DFT results

r2SCAN+U gives Al2MnLi3O6 [P-1] a spin splitting between the valence band edges of 0.61 eV and an absolute difference between majority- and minority-spin CBM energies of 1.97 eV. r²SCAN gives AuCeSi [P-6m2] a NN Au–Si separation of 2.49 Å and a NN Ce–Au separation of 3.27 Å. r2SCAN+rVV10 shifted to the HSE06 gap predicts that C7H12O2 [P21] has a refractive index at 589 nm for light polarized along b of 1.54, a refractive index at 589 nm nearly normal to the bc plane of 1.56 and a RI at 589 nm (4° from the c axis) of 1.63. r2SCAN+rVV10 predicts that Sn2NpNaCl8 [P-1] has an electron DOS effective mass of 11 m_e, a CB effective density of states at room temperature of 9e+20 cm^-3, an E(next same-spin CB) − E(lowest CB) of 0.08 eV, an absolute energy difference between the majority- and minority-spin conduction band edges of 0.42 eV, a m_h* of 16 m_e and a m_h* (DOS) of 6.8 m_e. r2SCAN+rVV10 gives Ca5Sn2Bi2 [Cmce] a Sn 5s orbital occupancy per atom of 1.7, an occupied Sn 5s band center relative to the Fermi level of -7.01 eV, a Sn 5p orbital occupancy per atom of 3.7, an occupied Sn 5p band center relative to the Fermi level of -1.61 eV, a Bi 6s orbital occupancy per atom of 1.8 and an occupied Bi 6s band center relative to the Fermi level of -10.19 eV. r2SCAN+rVV10 predicts that KNpH2Cl8 [P-1] has a CBM effective mass of 32.00 m_e. r2SCAN+U predicts that Co9Ba2O14 [R-3] has a CBM effective mass of 2.10 m_e. r²SCAN gives CmNbO4 [P2/c] a NN Nb–O separation of 1.86 Å and a nearest-neighbour distance d(Cm–O) of 2.38 Å. r²SCAN gives Sc2Ni3RhSi4 [P-4m2] a C_abs/V of a small sphere in water (400–700 nm) of 16 μm²/μm³ and a C_abs/V of a small sphere in water (700–1350 nm) of 6.6 μm²/μm³. r²SCAN predicts that Ti6Sb2S [P-62m] has a net magnetic moment μ of 0.08 Bohr magnetons per atom. r2SCAN+rVV10 gives NpGaRb2S5 [Cmc21] a ΔE_hull of 154 meV/atom, a cohesive energy E_c of 4.09 eV/atom, a density of 4.15 g/cm^3 and a formation energy with SOC of -1.315 eV/atom. r2SCAN+U+rVV10 shifted to the HSE06 gap predicts that FeTlNaCl5 [C2/c] has a refractive index n in the crystallographic c direction at λ = 589 nm of 1.90, a n(589 nm) for E ⊥ bc of 1.91 and a refractive index at 589 nm for light polarized along b of 1.97. r²SCAN gives Zr3Se [P42/n] an intraband plasma frequency of 1.42 eV, a v_F,rms of 1.57 ×10⁵ m/s, a ρ_0λ product of 41.6 ×10⁻¹⁶ Ω m², a lowest plasma frequency ω_p of 1.42 eV, a largest intraband plasma frequency of 1.43 eV and a resistivity × MFP along the best axis of 39.6 ×10⁻¹⁶ Ω m². r²SCAN gives alpha-spodumene (AlLiSi2O6) an Al 3p orbital occupancy per atom of 0.7, a centroid of the occupied Al 3p PDOS (E_VBM = 0) of -4.18 eV, a Si 3p orbital occupancy per atom of 0.9, a centroid of the occupied Si 3p PDOS (E_VBM = 0) of -4.60 eV, an O 2p orbital occupancy per atom of 5.2 and a centroid of the occupied O 2p PDOS (E_VBM = 0) of -2.76 eV. r2SCAN+rVV10 shifted to the HSE06 gap predicts that Cs8I3Br5 [R-3m] has an ordinary index n_o at 589 nm (E ⊥ c) of 1.68 and a refractive index n in the crystallographic c direction at λ = 589 nm of 1.69. r²SCAN predicts that Fe2TmB2 [I4/mmm] has a ρλ along the worst axis of 15.3 ×10⁻¹⁶ Ω m² and a transport spin polarization of 59 %. r2SCAN+rVV10 gives SnGaLiSe4 [I-4] an EFG tensor eigenvalue V_zz for Li of 0.036 ×10²¹ V/m², an EFG asymmetry (Li) of 0.00, a size of the Li NMR quadrupolar coupling C_Q of 0.035 MHz, a highest Li NQR frequency of 0.018 MHz, an EFG tensor eigenvalue V_zz for Ga of 1.63 ×10²¹ V/m² and an EFG asymmetry (Ga) of 0.00. r²SCAN gives Ni3Ge2 [Pnma] a reflectivity for light of wavelength 450 nm of 42 %, a reflectivity for light of wavelength 550 nm of 51 %, a reflectivity for light of wavelength 633 nm of 58 % and a reflectivity for light of wavelength 650 nm of 59 %. r2SCAN with spin–orbit coupling predicts that ZrPbAg2Cl8 [P-1] has a spin splitting of the valence band of 0.00 meV, a spin-splitting parameter α of the valence band of 0.00 eV Å, an energy separation of the spin-split conduction bands of 0.00 meV and a linear spin-splitting coefficient of the conduction band of 0.00 eV Å. r²SCAN gives V2Nb2C3 [C2/m] a second-order elastic constant C11 of 400 GPa, a second-order elastic constant C12 of 159 GPa, a second-order elastic constant C13 of 172 GPa, a second-order elastic constant C22 of 471 GPa, a second-order elastic constant C23 of 83.6 GPa and a second-order elastic constant C33 of 422 GPa. r²SCAN predicts that SnMoTi2 [P4/mmm] has an enthalpy of formation of -0.34 eV/atom. r2SCAN+rVV10 gives GaIn2KBr4 [P2/m] a mean Bader charge on potassium atoms of 0.83 e, a mean Bader charge on indium atoms of 0.72 e, a mean Bader charge on gallium atoms of 0.66 e and a mean Bader charge on bromine atoms of -0.73 e. r²SCAN predicts that In2PdRh3Y2 [P3m1] has a modulus of elasticity in shear of 39.5 GPa, a Young's modulus of 107 GPa, a transverse contraction ratio of 0.35, a density of 8.74 g/cm^3, a hydrostatic bulk modulus of 119 GPa and an elastic anisotropy index Aᵁ of 0.10. r²SCAN predicts that Cu5Pd6Zr [Cmmm] has an interband imaginary permittivity ε″ at 0.5 eV of 51, an interband imaginary permittivity ε″ at 0.75 eV of 39, an interband imaginary permittivity ε″ at 1 eV of 26, an interband imaginary permittivity ε″ at 1.25 eV of 29, an interband imaginary permittivity ε″ at 1.5 eV of 29 and an interband imaginary permittivity ε″ at 2 eV of 25.